Task: estimate the r2SCAN ΔSCF on r2SCAN+rVV10 geometries result for an S atom (in F3S; bonded to 3 F, and to N of the surface) of reacted SF6 (split into F3S (on N), F (on N) and 2 × F (on Ga)) on clean GaN(10-10) (coverage 1.01 × 10¹⁴ cm⁻²) (remark: its lab check passed, but had no case like this; other products may be lower; less sure, as electrons probably drifted into a level that the hole pulls down).
Answer: S 2p3/2 core-level binding energy (CLBE, from the surface's pre-adsorption vacuum level, aligned to one measured peak) 173.06 eV

Q: What does r2SCAN ΔSCF on r2SCAN+rVV10 geometries give for an S atom (bonded to H and C, and to Zr of the surface; donating an H bond to O) of intact adsorbed BuSH on hydroxyl-covered monoclinic ZrO2(-111) with a bridging OH density of 4.5 × 10¹⁴ cm⁻² (coverage 0.75 × 10¹⁴ cm⁻²) (remark: its lab check passed, but had no case like this; at best metastable, as a reacted form is lower; a bond of the surface opens)?
A: The S 2p3/2 core-level binding energy (CLBE, from the surface's pre-adsorption vacuum level, aligned to one measured peak) is 167.56 eV.

Q: What does r2SCAN ΔSCF on r2SCAN+rVV10 geometries give for an S atom (bonded to O and Hf of the surface) of adsorbed atomic S on monoclinic HfO2(-111) hydroxylated to 2.3 bridged and 2.3 terminal OH groups/nm² (coverage 0.76 × 10¹⁴ cm⁻²) (remark: its lab check passed, but had no case like this; a bond of the surface opens)?
A: The S 2p3/2 core-level binding energy (CLBE, from the surface's pre-adsorption vacuum level, aligned to one measured peak) is 167.50 eV.

Q: What does r2SCAN ΔSCF on r2SCAN+rVV10 geometries give for an S atom (bonded to 2 H, and to Si of the surface) of intact adsorbed H2S on bare Si0.5Ge0.5(100), with buckled dimers (p(2×2)) (coverage 0.82 per nm²) (remark: its lab check passed, but had no case like this; one random arrangement of the alloy; at best metastable, as a reacted form is lower)?
A: The S 2p3/2 core-level binding energy (CLBE, from the surface's pre-adsorption vacuum level, aligned to one measured peak) is 169.34 eV.

Task: estimate the r2SCAN ΔSCF on r2SCAN+rVV10 geometries result for a surface S atom (bonded to 2 H and Zn; donating an H bond to Br, donating an H bond to S; level with the adsorbate-free surface's top heavy atom) beside reacted HBr (split into Br (on Zn) and H (on S)) on zb-ZnS(110) with one H2S per outermost Zn, 1/3 dissociated into SH + H (coverage 0.82 × 10¹⁴ cm⁻²) (remark: its lab check passed, but had no case like this; the surface is metastable, as it has a lower form; other products may be lower).
Answer: S 2p3/2 core-level binding energy (CLBE, from the surface's pre-adsorption vacuum level, aligned to one measured peak) 168.38 eV, S 2p3/2 BE shift from the substrate signal 2.01 eV, initial-state S 2p3/2 chemical shift referenced to the substrate signal 1.13 eV and final-state contribution to the S 2p3/2 core-level shift relative to the substrate peak 0.88 eV

Q: What does HSE06 ΔSCF on r2SCAN+rVV10 geometries give for an S atom (bonded to 2 H, and to Ga of the surface) of intact adsorbed H2S on clean GaAs(110) (coverage 0.74 × 10¹⁴ cm⁻²) (remark: its lab check passed, but had no case like this)?
A: The S 2p3/2 core-level binding energy (CLBE, from the surface's pre-adsorption vacuum level, aligned to one measured peak) is 168.58 eV.

Task: estimate the PBEsol ΔSCF on r2SCAN+rVV10 geometries result for an S atom (bonded to 4 F, and to 2 Ru of the surface) of intact adsorbed SF4 on Ru(0001) with one hcp-bound O atom per four top-layer Ru atoms (2×2 periodicity) (coverage 0.99 × 10¹⁴ cm⁻²) (remark: its lab check passed, but had no case like this; at best metastable, as a reacted form is lower; a bond of the surface opens).
Answer: E_B(S 2p3/2) (E_F = 0, calibrated to one experimental line) 166.55 eV

Task: estimate the PBEsol ΔSCF on r2SCAN+rVV10 geometries result for an S atom (bonded to 2 O, and to Si of the surface) of intact adsorbed SO2 on pristine C54 TiSi2(001) (coverage 0.64 × 10¹⁴ cm⁻²) (remark: its lab check passed, but had no case like this; the thin slab distorts; the surface is metastable, as it has a lower form; at best metastable, as a reacted form is lower).
Answer: E_B(S 2p3/2) (E_F = 0, calibrated to one experimental line) 165.06 eV

Q: What does PBEsol ΔSCF on r2SCAN+rVV10 geometries give for an S atom (in C2H7NSSb; bonded to H and Sb) of the adsorbed product of the step O-Sb(NMe2)2* + H2S → O-Sb(NMe2)(SH)* + HNMe2 (earlier: Sb(NMe2)3 binds at O-H and loses NMe2 as HNMe2) on α-cristobalite SiO2 (101) with silanol number α_OH = 4.9 nm⁻² (single silanols) (coverage 0.61 × 10¹⁴ cm⁻²) (remark: its lab check passed, but had no case like this; the product may have lower forms; less sure, as electrons probably drifted into a level that the hole pulls down)?
A: The S 2p3/2 core-level binding energy (CLBE, from the surface's pre-adsorption vacuum level, aligned to one measured peak) is 168.56 eV.

Task: estimate the HSE06 ΔSCF on r2SCAN+rVV10 geometries result for an S atom (in SH; bonded to H, and to Si of the surface) of reacted H2S (split into SH (on Si) and H (on C)) on bare 4H-SiC(11-20) (coverage 0.93 per nm²) (remark: its lab check passed, but had no case like this; other products may be lower).
Answer: S 2p3/2 core-level binding energy (CLBE, from the surface's pre-adsorption vacuum level, aligned to one measured peak) 167.11 eV

Q: What does PBEsol ΔSCF on HSE06 geometries give for an added S atom (bonded to 3 O at 1.51 to 1.61 Å; 2.3 Å into the amorphous InGaZnO4 from the interface) at an O vacancy with added S (charge +6; 2.3 Å into the amorphous InGaZnO4 from the interface) in a stack of amorphous Al2O3 on amorphous InGaZnO4 (remark: atoms' shifts narrowly missed their lab check; one small model of the interface; includes a wider rearrangement of the stack; an unsure alignment; atoms move off their sites; the passivant doesn't stay bonded at the defect)?
A: The S 2p3/2 BE vs. amorphous InGaZnO4 VBM (calibrated to one measured line) is 166.84 eV.